DFT results

When the reaction N-H* + Ru(cymene)(chd) → N-Ru(cymene)(chd·H)* (Ru(cymene)(chd) = (1,3-cyclohexadiene)(p-cymene)ruthenium) at a full inhibitor layer of acetic acid (bound by AcOH + NH2* → C2H3O2* + NH3; 4.3 per nm²), less one molecule per cell, on amorphous Si3N4 with 4.3 NH2 and 4.3 NH per nm² (1.16 nm² cell) is calculated with r2SCAN+rVV10 (remark: a spectator ligand has slipped on or left its metal; an unconfirmed saddle; one patch of a glass that a learned potential made; the slab has a lower form), the Bader charge on the reacting N atom in the transition state is -1.93 e, the Bader charge on the reacting H atom in the transition state is 0.15 e, the Bader charge on the reacting Ru atom in the transition state is 0.64 e and the Bader charge on the reacting C atom in the transition state is -0.09 e.